DFT results

Within rev-vdW-DF2, CH3O/θ-CuAl2(101) (Al/Cu-terminated) (1.41 nm² cell) (remark: lies above a mixture of thinner and denser layers in rev-vdW-DF2) is found to have a Φ at 2.8 adsorbates per nm² of 3.71 eV and an average Bader charge per adsorbate at a coverage of 2.8 nm⁻² of -0.85 e. An isolated [2-1-10] nanowire with a diameter of 0.46 nm, made of Al3Ni2 [P-3m1] (5 atoms per repeat, as Al3Ni2) was studied in PBEsol on rescaled r2SCAN geometries (remark: this method missed its lab check on elements' work functions), where its work function equals 4.01 eV. Within rev-vdW-DF2, an adlayer of 1,5-cyclooctadiene on the Rh(100) surface (1.82 nm² cell, cod: 1,5-cyclooctadiene) is found to have a Φ at 2.2 adsorbates per nm² of 3.57 eV, an average Bader charge per adsorbate at a coverage of 2.2 nm⁻² of -0.32 e, a Φ at 2.8 adsorbates per nm² of 4.07 eV, an average Bader charge per adsorbate at a coverage of 2.8 nm⁻² of -0.21 e, a Φ at 3.9 adsorbates per nm² of 4.02 eV and an average Bader charge per adsorbate at a coverage of 3.9 nm⁻² of -0.18 e. A substrate-free layer, 1.17 nm thick, parallel to the (112) plane of Al3Hf [I4/mmm] (D022 structure, 5 atomic layers) was studied in r²SCAN (remark: this method missed its lab check on elements' work functions), where its work function equals 4.05 eV. atomic chlorine adsorbed on ZrAl3(110) (D0_23 structure, Al termination) (1.47 nm² cell) was studied in rev-vdW-DF2 (remark: the surface itself rearranges; at best metastable in rev-vdW-DF2; may be far too high, as forms that rebuild the surface were set aside), where its Φ at 11.6 adsorbates per nm² equals 5.23 eV and its average Bader charge per adsorbate at a coverage of 11.6 nm⁻² equals -0.82 e. an adlayer of atomic N on Si/Ti-terminated Ti5Si3(0001) (1.44 nm² cell) was studied in rev-vdW-DF2 (remark: the surface itself rearranges), where its Φ at 8.3 adsorbates per nm² equals 5.35 eV, its average Bader charge per adsorbate at a coverage of 8.3 nm⁻² equals -1.73 e, its Φ at 18.8 adsorbates per nm² equals 6.10 eV and its average Bader charge per adsorbate at a coverage of 18.8 nm⁻² equals -1.81 e. A free-standing 0.76 nm thick (111) film of CoSi [P213] (12 atomic layers, unlike faces with the top one Co-terminated and cut 0.71 Å above the next Si layer, with 3 O atoms/nm² adsorbed in an ordered layer on the top face) was studied in PBEsol on rescaled r2SCAN geometries (remark: this method missed its lab check on elements' work functions), where its (Φ_top + Φ_bottom)/2 equals 5.04 eV. Within PBEsol on rescaled r2SCAN geometries, a substrate-free layer, 0.66 nm thick, parallel to the (112) plane of niobium monophosphide [I4_1md] (6 atomic layers, unlike faces with the top one Nb-terminated, with 3.4 N atoms/nm² adsorbed in an ordered layer on the top face) (remark: this method missed its lab check on elements' work functions) is found to have a (Φ_top + Φ_bottom)/2 of 4.60 eV. A substrate-free layer, 0.95 nm thick, parallel to the (110) plane of AlSc [Pm-3m] (4 atomic layers) was studied in r²SCAN (remark: this method missed its lab check on elements' work functions), where its work function equals 3.46 eV. Within r2SCAN+rVV10, initially bare ZrN(100) after substitution of 7.2 N/nm² by O (0.84 nm² cell) is found to have a work function Φ of 2.61 eV and a work function shift with respect to the unmodified surface of 0.33 eV. Within r2SCAN+rVV10, Au(100) slab, initially bare, with H surface coverage of 0.7 atoms per square nanometre (1.34 nm² cell) (remark: this method missed its lab check on level shifts) is found to have a work function Φ of 5.13 eV and a work function shift with respect to the unmodified surface of 0.00 eV. initially bare W(100), after adsorbing 5.0 F per nm² (0.80 nm² cell) was studied in rev-vdW-DF2//r2SCAN+rVV10 (remark: r2SCAN+rVV10 missed its lab check on level shifts; r2SCAN+rVV10's magnetism here may be an artefact), where its work function Φ equals 5.66 eV and its work function shift with respect to the unmodified surface equals 1.08 eV. Pd(100) slab, initially bare, with Cl surface coverage of 9.9 atoms per square nanometre (1.21 nm² cell) was studied in r2SCAN+rVV10 (remark: its electronic state is in doubt; r2SCAN+rVV10's magnetism here may be an artefact; this method missed its lab check on level shifts), where its work function Φ equals 6.34 eV and its work function shift with respect to the unmodified surface equals 1.21 eV. an adlayer of MeCp on Si-terminated HfSi(210) (axes b < c < a) (2.14 nm² cell) was studied in rev-vdW-DF2, where its Φ at 3.3 adsorbates per nm² equals 4.04 eV and its average Bader charge per adsorbate at a coverage of 3.3 nm⁻² equals -0.55 e. Within RPBE on rescaled r2SCAN geometries, a free-standing 1.6 nm diameter [100] nanowire of TiN [Fm-3m] (90 atoms per repeat, as Ti45N45) (remark: this method missed its lab check on elements' work functions) is found to have a work function of 2.70 eV. Within rev-vdW-DF2, N adatom layer on RuAl(110) terminated by both Al and Ru atoms (1.01 nm² cell) (remark: the surface itself rearranges; may be far too high, as forms that rebuild the surface were set aside) is found to have a Φ at 14.8 adsorbates per nm² of 4.67 eV, an average Bader charge per adsorbate at a coverage of 14.8 nm⁻² of -1.59 e, a Φ at 15.8 adsorbates per nm² of 6.04 eV and an average Bader charge per adsorbate at a coverage of 15.8 nm⁻² of -1.09 e. A substrate-free layer, 0.41 nm thick, parallel to the (11-20) plane of Al3Cu2 [P-3m1] (2 atomic layers) was studied in r²SCAN (remark: this method missed its lab check on elements' work functions), where its work function equals 4.54 eV. Within GGA-PBEsol, a free-standing 1.52 nm diameter [2-1-10] nanowire of Co [P63/mmc] (43 atoms per repeat) (remark: this method missed its lab check on elements' work functions) is found to have a work function of 4.79 eV. An isolated [010] nanowire with a diameter of 0.79 nm, made of Ru2Si [Pnma] (15 atoms per repeat, as Ru10Si5) was studied in PBEsol on rescaled r2SCAN geometries (remark: this method missed its lab check on elements' work functions), where its work function equals 4.54 eV. Within r2SCAN+rVV10, initially bare Ru(10-10), after adsorbing 2.2 Cl per nm² (0.92 nm² cell) (remark: its electronic state is in doubt; r2SCAN+rVV10's magnetism here may be an artefact; this method missed its lab check on level shifts) is found to have a work function Φ of 5.21 eV and a work function shift with respect to the unmodified surface of 0.34 eV. Within PBEsol on rescaled r2SCAN geometries, a substrate-free layer, 0.68 nm thick, parallel to the (112) plane of niobium monoarsenide [I4_1md] (6 atomic layers, unlike faces with the top one Nb-terminated, with 3.2 H atoms/nm² adsorbed in an ordered layer on the top face) (remark: this method missed its lab check on elements' work functions) is found to have a (Φ_top + Φ_bottom)/2 of 4.32 eV. Ag(111) slab, initially bare, with H surface coverage of 3.5 atoms per square nanometre (0.86 nm² cell) was studied in RPBE//r2SCAN+rVV10 (remark: r2SCAN+rVV10 missed its lab check on level shifts), where its work function Φ equals 4.35 eV and its work function shift with respect to the unmodified surface equals 0.09 eV. Within rev-vdW-DF2, the iridium (100) surface with adsorbed NO (1.19 nm² cell) is found to have a Φ at 6.7 adsorbates per nm² of 6.31 eV, an average Bader charge per adsorbate at a coverage of 6.7 nm⁻² of -0.38 e, a Φ at 8.4 adsorbates per nm² of 6.02 eV, an average Bader charge per adsorbate at a coverage of 8.4 nm⁻² of -0.35 e, a Φ at 10.1 adsorbates per nm² of 6.00 eV and an average Bader charge per adsorbate at a coverage of 10.1 nm⁻² of -0.35 e. Within r2SCAN+rVV10, NbN (100) surface, bare before adsorption, with 20.6 × 10¹⁴ H atoms/cm² adsorbed (0.78 nm² cell) (remark: a rebuilt layer, which a real surface needn't reach) is found to have a work function Φ of 2.33 eV and a work function shift with respect to the unmodified surface of -0.85 eV.